DFT results

r2SCAN run on Hf2Be2Zn in Cmmm finished: formation energy per atom = -0.23 eV atom⁻¹